Ca$_{3}$SO$_{5}$ in Imm2, no. 44
functional: HISS
remark: doubtful: the cell and its end members may not have kept one structure
energy of mixing from CaO2 and CaS2 in the Immm structure: -13.03 meV/atom